{"compound": "PdK2Br4", "space_group": "P4/mmm, #123", "method": "r2SCAN with spin-orbit coupling", "spin splitting at the conduction edge in r2SCAN [meV]": 0.000, "spin splitting at the valence edge in r2SCAN [meV]": 0.000, "linear coefficient of the conduction edge's spin splitting in r2SCAN [eV Å]": 0.00, "linear coefficient of the valence edge's spin splitting in r2SCAN [eV Å]": 0.00, "valley splitting of the valence edge in r2SCAN [meV]": 0.000}